Calculations on breakdown of Ru(PF₂)₂ already adsorbed on ruthenium (0001) into Ru(PF₂)* and PF₂* with optB88-vdW//rev-vdW-DF2 (remark: the same calculation in rev-vdW-DF2 missed its lab check; the saddle has no imaginary mode on a rigid slab) yield an activation barrier from the adsorbed reactant of 0.25 eV. Calculations on MoI₂* → MoI* + I* on Mo(110) precovered with 10.7 N/nm² (surface cell area 1.12 nm²) with optB88-vdW//rev-vdW-DF2 (remark: the same calculation in rev-vdW-DF2 missed its lab check on clean surfaces' barriers; the surface itself rearranges; the layer has a lower arrangement that the search missed; the barrier may be too high, as the path starts above the reactants' lowest state; the layer rearranges into a higher form than its reference, and a lower one may exist) yield an activation barrier from the adsorbed reactant of 1.57 eV. With rev-vdW-DF2, we obtain for HCO* dissociation into CH* and O* on the Si-terminated C49-TiSi₂(021) surface (a < c < b) (remark: this method missed its lab check) an activation barrier from the adsorbed reactant of 0.31 eV. With RPBE//rev-vdW-DF2, we obtain for the dissociation of adsorbed CH₂CHCHC into adsorbed CHCHCHC and H on Rh(111) an activation barrier from the adsorbed reactant of 0.76 eV. Calculations on Mo(C₆H₆)₂* → Mo(C₆H₆)* + C₆H₆* on Si-terminated tetragonal MoSi₂(112) with rev-vdW-DF2 (remark: this method missed its lab check; the path may rise further; only an estimate, as no saddle converged) yield an activation barrier from the adsorbed reactant of 2.11 eV and an energy of the transition state relative to the gas-phase reactant of 1.04 eV. With RPBE//rev-vdW-DF2, we obtain for the reaction Al(CH3CH(CH2)CH3)F2* → AlF2* + CH3CH(CH2)CH3* on Al/Rh-terminated RhAl(110) an activation barrier from the adsorbed reactant of 0.67 eV and an energy of the transition state relative to the gas-phase reactant of -0.33 eV. Calculations on the elementary step *CH₃C(O)₂CHC(CH₃)O → *acac + *O over Ir(211) (acac: acetylacetonate) with RPBE//rev-vdW-DF2 yield an activation barrier from the adsorbed reactant of 0.32 eV. Calculations on Br atom transfer from adsorbed AlBr₂Cl to the Al-terminated Al₃Ta(110) surface, leaving AlBrCl* with r²SCAN+rVV10//rev-vdW-DF2 (remark: the same calculation in rev-vdW-DF2 missed its lab check) yield an activation barrier from the adsorbed reactant of 0.51 eV and an energy of the transition state relative to the gas-phase reactant of -2.00 eV. Calculations on the reaction Ni(tmeda)* → Ni(CH3N(CH3)CH2CHN(CH3)CH3)* + H* on Ni(111) (tmeda: tetramethylethylenediamine) with rev-vdW-DF2 (remark: this method missed its lab check; the barrier may be too low, as DFT didn't follow the whole path) yield an activation barrier from the adsorbed reactant of 1.49 eV. Calculations on the elementary step Al(CH₃)F* → Al(CH₃)* + F* at the Al/Ir-terminated (110) surface of IrAl with optB88-vdW//rev-vdW-DF2 (remark: the same calculation in rev-vdW-DF2 missed its lab check) yield an activation barrier from the adsorbed reactant of 0.86 eV. Calculations on the NiSi(010) surface step SiHF₃(ad) → SiHF₂(ad) + F(ad) (Ni/Si-terminated, cell edges b < a < c) with optB88-vdW//rev-vdW-DF2 (remark: the same calculation in rev-vdW-DF2 missed its lab check; the saddle has no imaginary mode on a rigid slab) yield an activation barrier from the adsorbed reactant of 0.25 eV and an energy of the transition state relative to the gas-phase reactant of -0.15 eV.